First-principles data

trigonal AlGeP in P3m1, #156; r²SCAN; softest optical mode frequency at q = 0 (negative if unstable): 75.78 cm^-1